DFT results

Crystal  Space group  Case  Functional  Cleavage energy [J/m2]
SSnTe  P3m1  ultrathin sheet, 3-layer stack  PBE+D3(BJ)  0.4
ClGaTe  Pnnm  ultrathin sheet, 2-layer stack  PBE+D3(BJ)  0.3
1T-TiSe2  P-3m1  sheet, 2 layers  PBE+D3(BJ)  0.6
BiSb₃Te₆  Cm  ultrathin sheet, 2-layer stack  PBE+D3(BJ)  0.5
Ga2TeSe  P63mc  sheet, 1 layer  PBE+D3(BJ)  0.3
SnPtS2Se2  P2/m  sheet, 1 layer  rev-vdW-DF2  0.3
β-Cl₂Mg  P3̄m1  ultrathin sheet, 4-layer stack  MACE-MPA-0+D3(BJ) (machine-learned potential)  0.2
Sb₂SeTe₂  R3m  ultrathin sheet, 2-layer stack  PET-OMat-S+D3(BJ) (machine-learned potential)  0.4